Formula, Space group, Case, Functional, Remark, Result
adsorbed Ti monomer at a type-B step (triangular microfacet) on Pt(111), -, -, transition-state theory on PBEsol, "the same calculation in r2SCAN+rVV10 missed its lab check on barriers; the adatom is metastable, as it's lower once it enters or rearranges the surface", hop frequency per pathway for crossing the descending step at 25 °C 1.1 s⁻¹; hop frequency per pathway for crossing the descending step at 100 °C 340 s⁻¹; hop frequency per pathway for crossing the descending step at 250 °C 250000 s⁻¹; hop frequency per pathway for crossing the descending step at 400 °C 9.7e+06 s⁻¹
Ni(iPr-dad)2 adsorbed on Ni/Si-terminated NiSi(111) precovered with 3.9 Cl per nm², -, "1.54 nm² cell, iPr-dad: 1,4-diisopropyl-1,4-diazabutadiene", r2SCAN+rVV10//rev-vdW-DF2, "the same calculation in rev-vdW-DF2 missed its lab check on clean surfaces; includes a transfer of charge that depends on the cell, and is probably overstated; the search may have missed a lower arrangement of the layer; it binds differently on the clean surface", adsorption energy penalty vs. the clean surface (positive = weaker binding) 0.60 eV
"Sn_5 on Mo(110)-(2×1)-O (0.5 ML, threefold hollow sites)", -, unreacted with the surface, r2SCAN+rVV10, "this method missed its lab check; a larger cell may hold a lower, longer shape", ΔE(upright or heaped − flat-lying) 0.69 eV
beta-Ga2O3, C2/m, "Sb on Ga's site, charge +1, spin 1/2, on the Ga site with 6 O at a mean 2.00 Å, about Cs symmetry, nucleus: O with 2 Ga at 1.85 Å and 1 Sb at 2.07 Å, 2.07 Å from the atom with the most spin", r2SCAN on HSE06 geometries, this charge is never the stable one; in a test radical the isotropic part was over 25% off the all-electron value, ¹⁷O A_iso -153 MHz; anisotropic part b of the ¹⁷O hyperfine interaction (A∥ = a_iso + 2b) -12.8 MHz
hexagonal La2O3, -, "O-site C (C_{O}), net spin 0 μB at charge +4 and 1 μB at charge +3, in a metastable form at charge +3", DD-r2SCAN, it has rearranged away from the named sites; one charge is never the lowest (negative U); the host also self-traps holes; such values missed their lab check, PL band width W(0 K) for hole capture by the +3 state 0.59 eV
bare rutile-type TiO2(110), -, "recoil ejection of Ti from the surface, kick along the outward normal to the Ti atom, which has 5 Ti-O bonds to the surface and lies 1.44 Å below the highest atom, 1.15 nm² cell at 0 K, one trajectory after a recoil of 27.24 eV", r2SCAN molecular dynamics, -, height gained by the titanium atom after 47.13 fs 3.56 Å; height gained by the titanium atom after 57.1 fs 4.01 Å; height gained by the titanium atom after 70.62 fs 4.54 Å; height gained by the titanium atom after 85.46 fs 5.08 Å
gaseous Ga(NH2)3, -, name: triamidogallium, binary-encounter-Bethe (BEB) theory on G0W0 levels//ωB97X-D3(BJ), this method missed its lab check, σ_max (total electron-impact ionization) 11.5 Å²
protonolysis reaction TaCl5 + CH3C(O)OH → Ta(CH3C(O)O)Cl4 + HCl in the gas phase, -, -, ωB97X-D3(BJ), -, r(Ta–Cl) of the reacting bond in the first reactant 2.27 Å; Mayer bond order of the first reactant's reacting tantalum–chlorine bond 1.22; Ta partial charge in the first reactant (Hirshfeld scheme) 0.61 e; R_H–O (reacting bond in reactant 2) 0.97 Å; Mayer bond index for the H-O bond that reacts in the second reactant 0.95